When Mg2In2S3Te2 in No. 164 is calculated with BEEF-vdW (remark: without LO-TO splitting), the highest-frequency Γ mode without LO–TO splitting is 365 1/cm. When SrPtH4 in Immm is calculated with PET-OMat-S (machine-learned potential) (remark: without LO-TO splitting), the highest-frequency Γ mode without LO–TO splitting is 2075 1/cm. When NbHf2SiC4 in P3m1 is calculated with MACE-MPA-0 (machine-learned potential) (remark: without LO-TO splitting), the highest-frequency Γ mode without LO–TO splitting is 555 1/cm. We ran PET-MAD-S 1.6 (machine-learned potential) on YHfSb in No. 129 (remark: without LO-TO splitting) and found that its highest-frequency Γ mode without LO–TO splitting is 170 1/cm.